First-principles data

r2SCAN gives the Fe-Pt-Al compound Fe₂Pt₃Al (space group No. 11) a formation enthalpy of -0.60 eV per atom.
r2SCAN gives YBi3Mg10O16 (space group P1) a bulk elastic modulus of 100 GPa.
r2SCAN predicts that Zr₈Os₁₃Si₃ (zirconium osmium silicide) (space group No. 164) has a bulk elastic modulus of 252 GPa.
r2SCAN+rVV10 predicts that HgNb8P4Se8 (space group P-6m2) (no spin) has a cell volume per atom of 20.7 Å³ per atom.
r2SCAN+U predicts that MgFe₃Ge₂O₈ (space group No. 166) has a D_calc of 5.23 g/cm3 and a decomposition energy (negative if stable) of -3 meV/atom.
r2SCAN predicts that K4Ba4Bi4HfSn3O24 (space group I-42m) has a G of 92 GPa and an elastic modulus of 225 GPa.
r2SCAN+rVV10 gives TlCu3O2 (space group P-3m1) a D_calc of 7.79 g/cm3 and a cohesive energy E_c of 3.91 eV per atom.
r2SCAN gives perovskite SrIrO3 (space group Pnma) a cell volume per atom of 12.3 Å³ per atom.